{"formula": "CdAl4Sb4Te", "sg": "R3m", "xc": "GGA-PBEsol", "formation energy [eV/atom]": -0.17}
{"formula": "Mo2CrS2Se4", "sg": "P3m1", "case": "-3% biaxial strain in the (0001) plane, other dimensions held", "xc": "HSE", "remark": "not the ground state; doubtful", "calculated smallest direct gap [eV]": 0.206}
{"formula": "cubic Au7Sn", "sg": "Fm-3m", "xc": "LDA (VWN)", "density of states within about 0.2 eV of the Fermi level [states/eV per atom]": 0.309}
{"formula": "tetragonal AgZn2GaSe4", "sg": "I-42m", "case": "+2.4% uniaxial deformation along [110]", "xc": "GGA-PBEsol", "calculated smallest direct gap [eV]": 0.636}